| Formula | System | Method | Remark | Result |
|---|---|---|---|---|
| bare β-Si3N4(0001) | F atom (in C2F3; bonded to C; F-C 1.31 Å) of reacted hexafluorobutadiene (split into C2F3 (on N and Si), C2F2 (on N and Si) and F (on Si)), coverage 0.67 per nm² | r2SCAN ΔSCF on r2SCAN+rVV10 geometries | not checked against measurements; the surface is metastable, as it has a lower form; other products may be lower | initial-state part of the F 1s shift (relative to F bonded to C in gaseous C4F6, F-C 1.35 Å) 1.83 eV |
| fluorinated monoclinic HfO2(-111) with a surface F density of 18.3 × 10¹⁴ cm⁻² | F atom (bonded to Mo; F-Mo 1.82 Å; one of 4 alike) of intact adsorbed MoF6, coverage 0.76 × 10¹⁴ cm⁻² | r2SCAN ΔSCF on r2SCAN+rVV10 geometries | not checked against measurements; the surface is metastable, as it has a lower form; a bond of the surface opens | F 1s binding-energy shift excluding final-state relaxation, relative to F bound to Mo in gaseous MoF6 1.12 eV |
| bare Al(111) slab | F atom (bonded to Mo; F-Mo 1.86 Å; one of 2 alike) of intact adsorbed MoF6, coverage 0.91 × 10¹⁴ cm⁻² | r2SCAN ΔSCF on r2SCAN+rVV10 geometries | not checked against measurements; at best metastable, as a reacted form is lower | F 1s BE shift, initial-state part (adsorbate-free surface WF added, reference: F bonded to Mo in gas-phase MoF6) -3.02 eV |